crystal & symmetry & theory & result \\
\hline
AgBr$_{6}$K & P$\bar{1}$, triclinic & hybrid DFT (HSE06) & theoretical electronic band gap 2.0 eV \\
B$_{2}$IrLa$_{2}$N$_{2}$Ni & P$\bar{4}$m2, tetragonal & DFT (r2SCAN) & imaginary part of the interband dielectric function at 3 eV 9.5; imaginary part of the interband dielectric function at 5 eV 6.3 \\